Calculated properties

crystal & symmetry & case & functional & result \\
\hline
SiTe (silicon monotelluride) & R3m, No. 160 & - & HSE & theoretical minimum vertical gap between the valence and conduction bands 0.37 eV \\
La3Cu3P4 & I-43d & (310) surface & GGA-PBEsol & WF 2.9 eV \\
HfMn$_2$Co$_4$Si & P4/mmm, No. 123 & - & r²SCAN & maximum magnetic moment on an individual atom 3.32 μ_B; μ_0M_s 1.20 T; spin polarization ratio at the Fermi energy (absolute value) 73 %; energy by which FM order is favored over the best competing order 210 meV per magnetic atom \\
TaBeB & P63/mmc & (20-23) surface & r²SCAN & γ$_{surf}$ 3.6 J/m^2 \\
HfTa$_2$Nb$_5$ & P4/mmm, No. 123 & - & r²SCAN & B$_0$ 168 GPa \\
Lu$_2$CuFeO$_6$ & P2$_1$/c, No. 14 & - & r2SCAN+U with independent particles and r2SCAN+U's gap, at long wavelengths & zero-frequency birefringence at the independent-particle level 1.405; n(0) (IPA) 3.78 \\
Ag$_2$AuSn$_5$P$_6$ & I-42m, No. 121 & temperature: 300 & r²SCAN & τ$_{4ph}$⁻¹/τ$_{tot}$⁻¹ for heat-carrying modes (r2SCAN-BTE, T = 300 K) 34.2 %; cutoff MFP giving half of the total lattice thermal conductivity at room temperature by the BTE with the r2SCAN meta-GGA 16.5 nm \\
stibioclaudetite (SbAsO$_3$) & P2$_1$/c, No. 14 & - & r2SCAN+D4 & shear modulus μ 18 GPa; modulus of elasticity 42 GPa \\